First-principles data

rhombohedral Cr1 Fe1 O3 (space group R-3) was studied in r²SCAN+U, where its density ρ equals 5.21 g cm⁻³ and its decomposition energy (negative if stable) equals 5 meV per atom. Experiment gives Cr1 Fe1 O3 (R-3c) a density of 5 g/cm³.

B20 MnSi (space group P213) was studied in DFT (r2SCAN), where its density ρ equals 5.83 g cm⁻³, its decomposition energy (negative if stable) equals -16 meV per atom, its cohesive energy equals 4.28 eV per atom and its Fermi-level density of states equals 0.25 per eV per atom. Measurements on it find a density of 5.9 g/cm³ (given as specific gravity).

Li3Sb (space group Fm-3m) was studied in DFT (r2SCAN), where its density ρ equals 3.38 g cm⁻³, its decomposition energy (negative if stable) equals 10 meV per atom and its cohesive energy equals 2.55 eV per atom. In the lab, it shows a density of 3.29 g/cm³ (β).

KMn4Ru2Te2 (space group I4/mmm) was studied in DFT (r2SCAN), where its density ρ equals 6.42 g cm⁻³, its decomposition energy (negative if stable) equals 82 meV per atom, its cohesive energy equals 3.87 eV per atom and its Fermi-level density of states equals 0.40 per eV per atom.